Formula & Space group & System & Theory & r2SCAN mean-field band gap underlying one-shot GW [eV] \\
\hline
NaMnSb & P4/nmm, No. 129 & start: r²SCAN & DFT (r2SCAN) & 0.76 \\